We ran rev-vdW-DF2 on Nb2Ge in I4/mcm and found that its density of states within about 0.4 eV of the Fermi level is 0.730 states/eV per atom.
We ran HSE on a neutral In vacancy in YScZnIn in F-43m (32-atom cell) and found that its density of states within about 0.4 eV of the Fermi level is 0.584 states/eV per atom.
When VCd3Ga3 in R-3m is calculated with GGA-PBEsol, the density of states within about 0.4 eV of the Fermi level is 0.405 states/eV per atom, the shear modulus (Hill average) is 48.52 GPa, the Young's modulus (Hill average) is 123.1 GPa, the elastic constant C11 is 177.3 GPa, the elastic constant C12 is 58.83 GPa and the elastic constant C13 is 44.73 GPa.
We ran HSE on orthorhombic ScZr<sub>2</sub>NbC<sub>4</sub> in Imma, no. 74 and found that its density of states within about 0.4 eV of the Fermi level is 0.130 states/eV per atom.
We ran BEEF-vdW on Sc4PS2 in Cmcm and found that its density of states within about 0.4 eV of the Fermi level is 0.625 states/eV per atom.
We ran optB86b-vdW on trigonal K<sub>3</sub>ZrTa<sub>2</sub>O<sub>9</sub> in P-3m1, no. 164 and found that its density of states within about 0.4 eV of the Fermi level is 0.406 states/eV per atom.
When a neutral Pt vacancy defect (site 3 of 3) in monoclinic Pt<sub>5</sub>In in C2/m, no. 12 (36-atom cell) is calculated with HSE, the density of states within about 0.4 eV of the Fermi level is 0.644 states/eV per atom.
When α′-Ag3In in Pm-3m is calculated with r2SCAN-L (remark: doubtful), the density of states within about 0.4 eV of the Fermi level is 0.336 states/eV per atom.
We ran GGA-PBEsol on an atomically thin sheet of InVCGe and found that its density of states within about 0.4 eV of the Fermi level is 0.543 states/eV per atom.
We ran DFT-LDA on Sr5PtAg2 in P-1 and found that its density of states within about 0.4 eV of the Fermi level is 0.561 states/eV per atom.
We ran HISS on the neutral Pd self-interstitial in cubic Sr<sub>2</sub>Ca<sub>6</sub>IrPd in Fm-3m, no. 225 (30-atom cell) and found that its density of states within about 0.4 eV of the Fermi level is 0.576 states/eV per atom.
We ran r²SCAN on orthorhombic Sc<sub>3</sub>AsS<sub>2</sub> in Immm, no. 71 and found that its density of states within about 0.4 eV of the Fermi level is 0.448 states/eV per atom.
When Hg substituting for Au (12-fold site) in Au7Cu2 in P-62m (1 in 21) is calculated with BEEF-vdW, the density of states within about 0.4 eV of the Fermi level is 0.303 states/eV per atom.
We ran GGA-PBEsol on tetragonal FeCo<sub>3</sub> in I4/mmm, no. 139 and found that its density of states within about 0.4 eV of the Fermi level is 1.185 states/eV per atom, its spin polarisation near the Fermi level is -36.98 % and its largest spin moment on one atom is 2.554 μB.
We ran BEEF-vdW on monoclinic K<sub>2</sub>IrBr<sub>6</sub> in C2/m, no. 12 and found that its density of states within about 0.4 eV of the Fermi level is 0.647 states/eV per atom, its spin polarisation near the Fermi level is -30.37 % and its largest spin moment on one atom is 0.553 μB.
When Cd substituting for Cu (site 1 of 2) in AgCu2O4 in P-1 (25% Cd) is calculated with r²SCAN, the density of states within about 0.4 eV of the Fermi level is 0.324 states/eV per atom.
When a neutral Mg vacancy defect in trigonal CaMg<sub>6</sub>Y<sub>2</sub> in P-31m, no. 162 (54-atom cell) is calculated with HSE, the density of states within about 0.4 eV of the Fermi level is 0.701 states/eV per atom.
When cubic NiAl<sub>7</sub> in Fm-3m, no. 225 is calculated with r²SCAN, the density of states within about 0.4 eV of the Fermi level is 0.409 states/eV per atom.
When a Bi dopant on a Ni site in tetragonal NiRh<sub>2</sub>S<sub>4</sub> in I4<sub>1</sub>/amd, no. 141 (1 in 4) is calculated with r²SCAN, the density of states within about 0.4 eV of the Fermi level is 0.540 states/eV per atom.
When Ni5Sn7 in I4mm is calculated with DFT-LDA, the density of states within about 0.4 eV of the Fermi level is 0.456 states/eV per atom.
We ran r2SCAN+D3(BJ) on neutral Cu on the Hf site in trigonal Hf<sub>3</sub>PtCu<sub>2</sub>Zn<sub>3</sub> in P31m, no. 157 (27-atom cell) and found that its density of states within about 0.4 eV of the Fermi level is 0.603 states/eV per atom.
We ran r2SCAN+rVV10 on tetragonal ordered TiTa<sub>0.5</sub>Nb<sub>0.5</sub>Al<sub>5</sub>Hg in P4mm, no. 99 (middle pair) and found that its density of states within about 0.4 eV of the Fermi level is 0.498 states/eV per atom.
When trigonal NbGe<sub>2</sub> in P3<sub>2</sub>12, no. 153 is calculated with vdW-DF3-opt1, the density of states within about 0.4 eV of the Fermi level is 0.358 states/eV per atom.
We ran HISS on a neutral Pt vacancy defect (12-fold site) in tetragonal Pt<sub>5</sub>SnSb in P4/mmm, no. 123 (28-atom cell) and found that its density of states within about 0.4 eV of the Fermi level is 0.257 states/eV per atom.